The reaction Ge-H* + Si2H6 → Ge-SiH3* + SiH4 on hydrogen-passivated Si0.5Ge0.5(100)-(2×1) surface with a single H on every dimer atom (supercell area of 1.22 nm²) was studied in optB88-vdW//r2SCAN+rVV10 (remark: r2SCAN+rVV10 missed its lab check on barriers; one random arrangement of the alloy), where its activation barrier relative to the adsorbed state equals 2.13 eV and its ΔE_TS (vs. separated reactants) equals 1.67 eV.
vacant O site in amorphous In–Ga–Zn oxide (In:Ga:Zn = 5:1:3) (S4 (168-atom structural model)) was studied in HSE06 (relaxed in HSE06) + transition-state theory with r2SCAN prefactors (remark: a learned potential made the glass; not checked against measurements; corrected for the glass's own relaxation), where its diffusion activation energy of the defect (charge state +2, 100–400 °C) equals 1.74 eV and its lg(D_0 / cm² s⁻¹), charge state +2, Arrhenius fit over 100–400 °C equals -1.2.
The etch step (*Si)2SiF2 + HF(g) + H2O(g) → (*Si)SiF3 + *SiH + H2O(g) (HF breaking the Si-Si back bond, with H2O as the proton's relay; once the site has reacted with 1 HF) on Si(100)-(2×1), with one H on each dimer atom (1.18 nm² cell) was studied in transition-state theory on ωB97M-V//r2SCAN+rVV10 with a CCSD(T) cluster correction (remark: r2SCAN+rVV10 missed its lab check on barriers), where its log10 of the rate constant (s⁻¹) from the adsorbed state at 25 °C equals -14.7, its log10 of the rate constant (s⁻¹) from the adsorbed state at 250 °C equals -3.7 and its log10 of the rate constant (s⁻¹) from the adsorbed state at 600 °C equals 2.1.
Within r2SCAN with semicore states, a Zn atom (bonded to 4 O at 1.92 to 2.15 Å) in amorphous In-Ga-Zn-O (In:Ga:Zn = 1:3:6) (defect-free, melt-quenched sample 4) (remark: such values missed their lab check; a learned potential made the glass) is found to have a nuclear quadrupole coupling constant C_Q of ⁶⁷Zn of 26.1 MHz.